Simulation summary

HISS gives an Os atom occupying a Si lattice site in alpha-quartz silicon(IV) oxide [P3221] (spin magnetic moments of 3 and 2 μB in charge states -1 and -2, respectively, metastable in charge state -2) (remark: such barriers missed their lab check, and real ones can be far lower) a classical electron trapping barrier from configuration-coordinate potential energy curves, defect charge -1 before capture of 0.02 eV and an activation barrier for capture of an electron at charge -1, Marcus model of 0.02 eV.